Compound  Space group  System  Functional  Remark  Defect formation energy [eV]
MnGa4  Im-3m  neutral Ga interstitial, 30-atom cell, Mn-rich  SCAN  doubtful: it includes the strain energy of another functional's geometry  1.02
Sn2SiGeO8  Immm, no. 71  neutral tin vacancy defect, 24-atom cell, chemical potentials of the pure elements  PBE+D3  doubtful: it includes the strain energy of another functional's geometry  10.52
Sn2SiGe3  P3m1, no. 156  neutral tin-on-silicon antisite defect, 24-atom cell, chemical potentials of the pure elements  PBEsol  -  0.17
ReMoW2S8  -  neutral tungsten vacancy defect in a sheet, 36-atom cell, chemical potentials of the pure elements  MACE-MPA-0 (machine-learned potential)  -  4.08
IrCuAl4  I422  neutral O interstitial, 24-atom cell, from the pure elements  r²SCAN  -  -4.39
SrHfNi2Sb2  R3m, no. 160  neutral strontium vacancy defect, 24-atom cell, chemical potentials of the pure elements  PBE  doubtful: it includes the strain energy of another functional's geometry  2.04
SrHfSb2Te2  Pmm2, no. 25  neutral hafnium vacancy defect, biaxial ε∥ = -0.75%, (100) plane in the ordered lattice's basis, cell size 24 atoms, μi at pure-element values  PBEsol  -  2.81
CaInAl2As  P3m1, no. 156  neutral aluminum vacancy defect (4-fold site), 30-atom cell, chemical potentials of the pure elements  PBE  -  -0.23
zinc-blende GaP  F-43m  neutral Ga interstitial, 32-atom cell, Ga-rich  PBEsol  -  3.70
Cu3Al  Pmmm, no. 47  neutral copper vacancy defect (next to 4 Al and 8 Cu), 32-atom cell, Al-rich growth conditions  AM05  doubtful: it includes the strain energy of another functional's geometry  1.12
ZrMoS4  P-6m2, no. 187  neutral sulfur-on-molybdenum antisite defect, 24-atom cell, chemical potentials of the pure elements  PET-OMAD-S (machine-learned potential)  doubtful: it includes the strain energy of another functional's geometry  4.75
Ga2AlN3  Cmc2_1, no. 36  neutral nitrogen vacancy defect (site 1 of 3), 24-atom cell, chemical potentials of the pure elements  PET-OMAD-S (machine-learned potential)  -  3.23
MgZnO2  R3m  neutral Mg-on-Zn antisite, 28-atom cell, from the pure elements  r²SCAN  -  -2.39
AgCu3Ni2Sn2  Pm, no. 6  neutral tin-on-nickel antisite defect (site 2 of 2), 32-atom cell, chemical potentials of the pure elements  PBEsol  doubtful  1.46
W2Mo2S7Te  P3m1, no. 156  neutral molybdenum-on-tungsten antisite defect (next to 6 S), 36-atom cell, chemical potentials of the pure elements  rVV10  -  -0.24
TaMoSe2Te2  P3m1, no. 156  neutral interstitial hydrogen, 24-atom cell, chemical potentials of the pure elements  rev-vdW-DF2  -  -0.84
CuIrAl  Pmmm, no. 47  neutral iridium vacancy defect, 24-atom cell, chemical potentials of the pure elements  PBEsol  -  2.29
Mg3ZnS4  Cmmm  neutral Mg vacancy (site 2 of 2), 32-atom cell, from the pure elements  PBEsol  -  5.23
K4ZnAs2  R-3m  neutral K interstitial, 28-atom cell, from the pure elements  PBEsol  -  0.59
In3As2Sb  P1  neutral In vacancy (site 5 of 6), 24-atom cell, from the pure elements  BLYP  doubtful: it includes the strain energy of another functional's geometry  2.45
KICl2  P2_1/c, no. 14  neutral chlorine-on-iodine antisite defect (3-fold site), 32-atom cell, chemical potentials of the pure elements  MACE-MPA-0 (machine-learned potential)  -  0.37
Hf3ZrN4  Pm-3m  neutral Zr vacancy, 32-atom cell, from the pure elements  PET-OMAD-S (machine-learned potential)  -  2.85
GaAl2N3  P3m1, no. 156  neutral aluminum vacancy defect (site 1 of 4), 48-atom cell, chemical potentials of the pure elements  PET-OMat-S (machine-learned potential)  -  8.43
SiSn  P1, no. 1  neutral tin self-interstitial, 24-atom cell, Si-rich growth conditions  TPSS  doubtful: it includes the strain energy of another functional's geometry  1.38